formula, case, functional, remark, C_Q(¹⁷O) [MHz]
amorphous Ga-Zn oxide (Ga:Zn = 1:5), "O atom (bonded to 4 Zn; 2.90 Å from the defect) at an O vacancy holding one H (charge -1; as H on metal; the missing O was bonded to 1 Ga and 3 Zn; nearest metals Ga at 1.7 Å, Zn at 1.8 Å, Zn at 2.3 Å, Zn at 2.6 Å and Zn at 3.1 Å)", LAK on r²SCAN geometries, "such values missed their lab check; a learned potential made the glass; it may ionize in a larger cell; metals trap two of the electrons, and in HSE06 such forms are almost never as stable as charge +1", -1.71